AlIn2N6Sc3 (space group C2/m, #12); MACE-MPA-0 (machine-learned potential); formation energy per atom -1.04 eV atom⁻¹
MoOS3W (space group Amm2, #38); r2SCAN meta-GGA; DOS near EF (about ±0.4 eV) 0.538 states/eV per atom
MgO (space group Fm-3m), (110) surface, 14.9 Å film; DFT-LDA; E_vac − E_VBM 4.92 eV; vs observed: MgO (Fm-3m): ionisation energy = 6.7 eV (MIES)
zinc-blende CdSe, substitutional In impurity at the Cd site, substitution level 1/16; HSEsol (remark: doubtful); calculated largest energy gap near the Fermi level 0.860 eV; total magnetic moment per cell 0.998 μB; vs observed: undoped CdSe (sphalerite, F-43m): band gap = 1.7 eV (300 K, direct)
D022 Al3Zr, (100) surface, film 4.0 angstroms in thickness; r2SCAN meta-GGA (remark: doubtful: it includes the strain energy of another functional's geometry); surface energy 1.82 J/m2
MnZn (space group Pm-3m, #221); DFT (PBEsol) (remark: doubtful); spin polarization ratio near the Fermi energy -44.56 %
β-BaP2Zn2, substitutional Ga impurity at the Zn site, doped with 10% gallium; r2SCAN meta-GGA; DOS near EF (about ±0.4 eV) 0.130 states/eV per atom
ordered InTe0.5S0.5 (space group Pmn2_1, #31), (100) surface, film 8.5 angstroms in thickness; DFT (PBE); conduction band minimum below the vacuum level 4.14 eV
Cs2O6S2Zn (space group R-3m, #166); DFT (PBEsol); cell length a 5.410 Å; lattice parameter c 21.47 Å; density ρ 4.498 g/cm3; average nearest-neighbor distance 1.875 Å; average distance from Cs to its 16 nearest neighbors 3.389 Å
Al2Cl3Ga2P3 (space group C2, #5); DFT (PBEsol) (remark: doubtful); static relative permittivity 16.7
AlCuNb2 (space group Pmmm, #47), +1% (001) epitaxial strain, {100} in tetragonal indexing; WC; DOS near EF (about ±0.4 eV) 0.645 states/eV per atom
Al2LaO6Y (space group R32, #155), neutral Y vacancy, 40 atoms per supercell, pure elements as reference; DFT (PBE); ΔEf 11.63 eV